{"formula": "4H-silicon carbide", "case": "vacancy-hydrogen pair (V_{C}–H_{i}), at a hexagonal (h) C lattice site, total spin moment 0 μB in the +3 charge state and 1 μB in the +2 charge state, a metastable rather than ground state in the +3 charge state", "xc": "DD-r2SCAN", "remark": "one charge is never the lowest (negative U); other motions may carry the capture; one vibration describes it poorly; such barriers missed their lab check, and real ones can be far lower", "Marcus activation energy for electron capture by the defect in charge state +3 [eV]": 1.17}
{"formula": "wurtzite gallium(III) nitride", "sg": "P63mc", "case": "lithium-oxygen pair (Li_{Ga}–O_{N}), μ_tot(q = +1) = 2 μB, μ_tot(q = 0) = 1 μB", "xc": "DFT-HSE06", "remark": "the carrier changes its orbital on the way; from an extrapolated curve; such barriers missed their lab check, and real ones can be far lower", "Marcus activation energy for electron capture by the defect in charge state +1 [eV]": 2.43, "classical hole capture barrier at charge 0 from the configuration coordinate diagram [eV]": 0.08, "nonradiative hole capture barrier in the Marcus approximation, charge state 0 before capture [eV]": 0.08}
{"formula": "α-quartz SiO2", "sg": "P3221", "case": "Mg on Si's site next to a vacancy of O, net spin 1 μB at charge +1 and 0 μB at charge 0", "xc": "DFT-r2SCAN", "remark": "such barriers missed their lab check, and real ones can be far lower", "nonradiative hole capture barrier in the Marcus approximation, charge state 0 before capture [eV]": 0.00}
{"formula": "corundum (aluminium oxide)", "case": "tellurium substitutional on oxygen (Te_{O}), μ_tot(q = +2) = 0 μB, μ_tot(q = +1) = 1 μB", "xc": "DD-r2SCAN", "remark": "such barriers missed their lab check, and real ones can be far lower", "Marcus activation energy for electron capture by the defect in charge state +2 [eV]": 1.84, "classical hole capture barrier at charge +1 from the configuration coordinate diagram [eV]": 1.49, "nonradiative hole capture barrier in the Marcus approximation, charge state +1 before capture [eV]": 0.87}
{"formula": "tetragonal strontium titanium oxide", "sg": "I4/mcm", "case": "ruthenium substitutional on titanium (Ru_{Ti}), μ_tot(q = 0) = 2 μB, μ_tot(q = -1) = 1 μB", "xc": "DFT-HSE06", "remark": "the carrier changes its orbital on the way; depends on the cell's size; may include a distortion of the host itself; such barriers missed their lab check, and real ones can be far lower", "Marcus activation energy for electron capture by the defect in charge state 0 [eV]": 0.01, "nonradiative hole capture barrier in the Marcus approximation, charge state -1 before capture [eV]": 0.69}
{"formula": "InGaZnO4 (IGZO)", "sg": "P2/m", "case": "hafnium-oxygen pair (Hf_{In}–O_{i}), ordered cation arrangement, at the In site with 6 O nearest neighbours, mean distance 2.19 Å, net magnetization 0 μB in charge state +1 and 1 μB in charge state 0, metastable structure in charge state +1", "xc": "DFT-HSE06", "remark": "a lower electronic state was found; one charge is never the lowest (negative U); from an extrapolated curve; such barriers missed their lab check, and real ones can be far lower", "Marcus activation energy for electron capture by the defect in charge state +1 [eV]": 0.48, "nonradiative hole capture barrier in the Marcus approximation, charge state 0 before capture [eV]": 0.02}
{"formula": "zinc-blende SiGe", "sg": "F-43m", "case": "C on Si's site next to a vacancy of Ge, an ordered alloy, net spin 0 μB at charge 0 and 1 μB at charge -1", "xc": "HISS", "remark": "the same atoms are lower as another defect; the spin is unsure; may be a broken-symmetry spin state; the carrier changes its orbital on the way; such barriers missed their lab check, and real ones can be far lower", "nonradiative hole capture barrier in the Marcus approximation, charge state -1 before capture [eV]": 0.17}
{"formula": "β-gallia", "sg": "C2/m", "case": "lithium-vacancy pair (Li_{Ga}–V_{O}), mean bond lengths 1.91 Å to the 3 Ga neighbours of the O site and 2.00 Å to the 6 O neighbours of the Ga site, net magnetization 1 μB at charge -1 and 0 μB at charge -2, metastable configuration of charge -2", "xc": "DFT-HSE06", "remark": "one charge is never the lowest (negative U); the host also self-traps holes; such barriers missed their lab check, and real ones can be far lower", "nonradiative hole capture barrier in the Marcus approximation, charge state -2 before capture [eV]": 0.59}
{"formula": "monoclinic HfO2", "sg": "P21/c", "case": "Al on Hf's site next to Al on Hf's site, net spin 1 μB at charge +1 and 0 μB at charge 0", "xc": "DFT-HSE06", "remark": "the same atoms are lower as another defect; from an extrapolated curve; such barriers missed their lab check, and real ones can be far lower", "Marcus activation energy for electron capture by the defect in charge state +1 [eV]": 2.10}
{"formula": "MgO (magnesia)", "sg": "Fm-3m", "case": "rhenium substitutional on magnesium (Re_{Mg}), μ_tot(q = +2) = 3 μB, μ_tot(q = +1) = 2 μB", "xc": "HISS", "remark": "the carrier changes its orbital on the way; such barriers missed their lab check, and real ones can be far lower", "Marcus activation energy for electron capture by the defect in charge state +2 [eV]": 1.04, "classical hole capture barrier at charge +1 from the configuration coordinate diagram [eV]": 1.78, "nonradiative hole capture barrier in the Marcus approximation, charge state +1 before capture [eV]": 1.67}
{"formula": "diamond cubic silicon", "sg": "Fd-3m", "case": "platinum-lithium pair (Pt_{Si}–Li_{i}), μ_tot(q = +1) = 0 μB, μ_tot(q = 0) = 1 μB", "xc": "HISS", "remark": "the spin is unsure; such barriers missed their lab check, and real ones can be far lower", "Marcus activation energy for electron capture by the defect in charge state +1 [eV]": 1.02, "nonradiative hole capture barrier in the Marcus approximation, charge state 0 before capture [eV]": 0.55}
{"formula": "rutile titania", "sg": "P42/mnm", "case": "magnesium substitutional on titanium (Mg_{Ti}), μ_tot(q = -1) = 1 μB, μ_tot(q = -2) = 0 μB", "xc": "DD-r2SCAN", "remark": "one charge is never the lowest (negative U); depends on the cell's size; from an extrapolated curve; such barriers missed their lab check, and real ones can be far lower", "Marcus activation energy for electron capture by the defect in charge state -1 [eV]": 0.54}